First-principles data

HSE06 gives monoclinic SrCaAlTaO6 (space group Pc, monoclinic) a theoretical minimum direct band gap of 5.60 eV and a theoretical E_gap with SO coupling of 5.48 eV.
r2SCAN predicts that tetragonal Al4Si3O12 (space group I-42d, tetragonal) has an average volume per atom of 9.3 Å³/atom.
r2SCAN gives cubic Li4SrCu3F12 (space group Im-3, cubic) (remark: the magnetic order is undecided) a magnetic moment per atom of 0.15 μB per atom.
r2SCAN predicts that Ca6ZrO8 (space group Cmc21) has a theoretical minimum direct band gap of 3.56 eV.